## the head-to-tail 90° domain wall on (011) in polar orthorhombic (Pca21) Hf0.5Zr0.5O2, a twin that exchanges b and c, by the operation (a,c,-b), cations ordered in planes that alternate along a
r²SCAN results
remark: not checked against measurements
domain-wall energy: 593 mJ/m²
DW motion barrier for a uniform one-step displacement of the whole wall, O confined to its cation tetrahedron: 96.6 mJ/m²
difference in polarization between the two sides of the wall, O staying in its cation tetrahedron: 73.6 μC/cm²